We ran optB88-vdW//rev-vdW-DF2 on the Al(C2H5)3F* fragmentation step giving Al(C2H5)2F* + C2H5* on an IrAl(110) slab with an Al/Ir mixed termination (remark: this method puts whole depositions too far uphill; a bond is so stretched that an adsorbate may be little more than its pieces) and found that its reaction energy (each species adsorbed separately) is -0.82 eV. When the reaction [C4H10O3P]H* + HfCl4 → [C4H10O3P]HfCl3* + HCl at a full inhibitor layer of butylphosphonic acid (bound by BuPO3H2 + OH* → PC4H10O3* + H2O; 3.4 per nm²), less one molecule per cell, on a-TiO2 (4.1 OH/nm²) (1.46 nm² supercell) is calculated with r²SCAN+rVV10 (remark: not checked against measurements; one patch of a glass that a learned potential made; the reference layer relaxed to a lower form; the separated products may be too high), the reaction energy (from the separated reactants to the separated products) is -0.84 eV.